## FePbF6 [R-3]
DFT (r2SCAN) results
formation energy from the elements: -2.4 eV/atom

## zinc silicon nitride [I-42d]
WC results
formation energy from the elements: -1.1 eV/atom

## ordered Ga0.2In0.8As [Imm2]
r²SCAN+SOC results
remark: doubtful: it includes the strain energy of another functional's geometry
formation energy from the elements: -0.4 eV/atom

## KAgNaIrH6 [F-43m]
RPA@r²SCAN results
formation energy from the elements: -0.1 eV/atom

## Al2LaPd4Y [P-6m2]
rSCAN results
remark: doubtful: it includes the strain energy of another functional's geometry
formation energy from the elements: -0.9 eV/atom

## tetragonal silver cadmium iodide [I-42m]
hybrid DFT (HSE06) results
formation energy from the elements: -0.6 eV/atom

## Ir4P4TeS3 [R3]
PET-OMat-S (machine-learned potential) results
formation energy from the elements: -0.6 eV/atom

## ordered In0.2Ga0.2Al0.6N [R3m]
DFT (r2SCAN) results
formation energy from the elements: -1.0 eV/atom

## ordered Sn2Se0.5S2.5 [Pm]
hybrid DFT (HSE06) results
remark: doubtful: it includes the strain energy of another functional's geometry
formation energy from the elements: -0.3 eV/atom

## C3Ge2Pb5 [I-4m2]
DFT (PBEsol) results
formation energy from the elements: 1.1 eV/atom

## N2OZr6 [P-31m]
hybrid DFT (HSE06) results
remark: doubtful: it includes the strain energy of another functional's geometry
formation energy from the elements: -1.5 eV/atom

## Ba3CdPd3Si2Zn3 [Cm]
hybrid DFT (HSE06) results
formation energy from the elements: -0.5 eV/atom

## CGe2Sn [R3m]
DFT (PBEsol) results
formation energy from the elements: 0.5 eV/atom

## Ir3La4Ni [Pm]
DFT (PBEsol) results
formation energy from the elements: -0.4 eV/atom

## CuMgSi [P4/nmm]
DFT (PBEsol) results
formation energy from the elements: -0.2 eV/atom

## BaSrCuSb2 [Cmc21]
hybrid DFT (HSE06) results
formation energy from the elements: -0.8 eV/atom